Task: estimate the GGA-PBEsol result for AuGeSiP₃ (space group Cm).
Answer: heat of formation -0.10 eV/atom